Calculated properties

Crystal; Symmetry; Case; Functional; Theoretical direct band gap [eV]
rhombohedral In3Al2As2Sb3; R3m; (0001)-plane biaxial strain: -3%; r2SCANh; 0.251